First-principles data

We ran r²SCAN+D3(BJ)-ATM+SOC on ordered K2.5Li0.5Sb (#166) and found that its harmonic mean of the directional hole effective masses is 1.133 m0.
When the (110) surface of Fe3Co2Pd (P4/mmm) (7.7 Å film) is calculated with r2SCAN, the electron work function is 4.75 eV.
We ran MACE-MPA-0 (machine-learned potential) on YHfNi (#129) and found that its cell volume per atom is 21.8 Å³/atom.
We ran r2SCAN on a neutral missing Sn atom (v_Sn) in BaIr2Sn2 (#139) (25-atom supercell, elemental reference states) and found that its formation enthalpy is 2.71 eV.
When the (001) face of ZrCuSi (#62) (t_film = 14.4 Å) is calculated with r²SCAN+SOC (remark: doubtful: it includes the strain energy of another functional's geometry), the E_surf is 2.39 J/m².
When N replacing O (N_O) (site 4 of 4) in NaFeSO4F (#2) (substitution level 1/16) is calculated with r²SCAN+rVV10 (remark: doubtful), the net spin magnetic moment per cell is 0.492 μ_B and the largest on-site spin moment is 3.765 μ_B.
When Hg replacing Al (Hg_Al) in Mg4AlSn (#123) (substitution level 1/4) is calculated with LDA, the mean density of states in a window of roughly ±0.4 eV centred on EF is 0.337 states/eV per atom.
When Sc4Pd2AuIn (#166) is calculated with r2SCAN, the cell volume per atom is 19.4 Å³/atom.